Simulation summary

AlBN2 (space group P-4m2), +0.75% shear strain between [100] and [001] by TASK => calculated smallest direct gap 4.231 eV
Ge4RuP4 (space group P1) by DFT (LDA) (remark: doubtful: it includes the strain energy of another functional's geometry) => formation energy -0.26 eV/atom
TiTaNb6 (space group Amm2), on the lattice of TiTaW6 by r2SCAN+SOC => density of states within about 0.2 eV of the Fermi level 1.341 states/eV per atom
Y₂Pt₃Cu (space group R-3m), at the lattice parameters of Y₂Ru₃Cu by DFT-PBEsol => resistivity from phonons at 300 K (in the basal plane) 40.74 μΩ cm, resistivity from phonons at 300 K (along c) 21.71 μΩ cm, electron-phonon coupling constant λ 0.418, electrons' mean free path at 300 K 4.661 nm
Cu2CdPbS2Te2 (space group Fmm2), at 2 GPa by DFT-PBEsol (remark: without LO-TO splitting) => highest zone-center phonon 286 cm-1
Y₂SiS (space group R-3m) by DFT-PBEsol => density of states within about 0.2 eV of the Fermi level 0.323 states/eV per atom, mean Fermi velocity 4.220 10⁵ m/s, shear modulus (Hill average) 41.47 GPa, Young's modulus (Hill average) 106.0 GPa, elastic constant C11 119.8 GPa, elastic constant C12 55.29 GPa
HfNb₃Si₂C₆ (space group P3m1) by WC => formation energy 0.06 eV/atom
CsSnSbBr₆ (space group P312) by DFT-HSE06 => calculated smallest direct gap 3.280 eV
MgAl₂Se₄ (space group I-42m) by DFT-PBEsol => shear modulus (Hill average) 17.97 GPa, Young's modulus (Hill average) 46.68 GPa, elastic constant C11 59.40 GPa, elastic constant C12 46.10 GPa, elastic constant C13 24.85 GPa
Ba₃BSbO₃ (space group P6₃/mmc) by DFT (LDA) (remark: doubtful: it includes the strain energy of another functional's geometry) => formation energy -2.54 eV/atom
Ti₄NiCu₃ (space group P4mm) by DFT-PBEsol => volume 13.6 Å³/atom
PtNiGa (space group P6₃/mmc) by DFT-PBEsol (remark: doubtful: the average over energy may be far from the value at the Fermi level itself, and can even change the other way) => density of states within about 0.2 eV of the Fermi level 0.409 states/eV per atom